DFT results

ωB97X-D3(BJ) run on gaseous AlCl3(PH3)⁻, doublet, anion of: trichloro(phosphine)aluminium finished: zero-point energy EZP = 0.764 eV, lowest harmonic vibrational frequency = 64 1/cm, ω_max (harmonic) = 2454 1/cm
ωB97X-D3(BJ) run on gaseous As(tBu), name: (tert-butyl)arsenic finished: zero-point energy EZP = 3.309 eV